Computed values

GaRbSe$_3$ in P2$_1$/c, #14; DFT-HSE06; theoretical E$_g$: 2.55 eV
Pd12Au3Sb in Im-3m; DFT-r2SCAN; mean E$_{vac}$ for a set of vacancies: 1.12 eV
HgMg$_2$Te$_3$ in Cc, #9; DFT-r2SCAN; ion-clamped dielectric constant (r²SCAN): 6.60
V$_2$BaO$_6$ in C222, #21; r2SCAN+U; cell volume per atom: 15.8 Å³/atom
Pd$_{20}$Sb$_7$ in R-3, #148; RPBE (remark: −1.77 eV on another face); RPBE adsorption energy difference E$_{ads}$(H) − E$_{ads}$(O): -2.04 eV
Zr$_2$BiO$_2$ (105) surface in I4/mmm, #139; DFT-r2SCAN; work function φ: 4.12 eV
Zr$_2$PSe$_2$ in R-3m, #166; r2SCAN+D4; calculated density: 5.45 g/cm^3; formation energy ΔE$_{cp}$ relative to the most competing phases: 6 meV per atom; Fermi-level density of states: 0.30 per eV per atom
CoMo$_3$B$_3$ (113) surface in Cmcm, #63, no spin; DFT-r2SCAN; surface energy per unit area: 3.23 J/m^2
Zr3AlC2 MAX phase in P63/mmc; DFT-r2SCAN; cell volume per atom: 16.0 Å³/atom
Cd$_2$HgMg$_2$Se$_5$ in I-4m2, #119; r2SCAN+rVV10; theoretical E$_g$: 1.10 eV
Ga$_8$O$_{18}$B$_4$ (100) surface in Cm, #8; DFT-r2SCAN (remark: may be polar); surface energy per unit area: 0.92 J/m^2
InGaTe in R-3m; r2SCAN+rVV10; cell volume per atom: 29.0 Å³/atom
PrPd3Zn2 in P6/mmm, neutral Pd vacancy; r2SCAN with the RPA's correction; Pd vacancy formation energy with RPA correction: 2.16 eV
Th4Si3S in I4/mmm; r2SCAN+rVV10; formation energy: -1.10 eV per atom
TbNiGe3 in Cmmm, (131) surface; RPBE; C adsorption energy (RPBE): 3.17 eV
normal spinel Fe$_2$ZnO$_4$, start: r²SCAN; DFT (r2SCAN); energy gap E$_g$ of the r²SCAN calculation used as input to G₀W₀: 1.29 eV